When layered hexagonal (held flat) Al0.67Sc0.33N with Ge on 12.5% of the cation sites and compensating vacancies on 4.17% of the cation sites (stress-free, one quasi-random Al24Sc16Ge6N48 cell) is calculated with r2SCAN+rVV10, the V per cation is 22.07 Å³ and the axial ratio c/a is 1.254.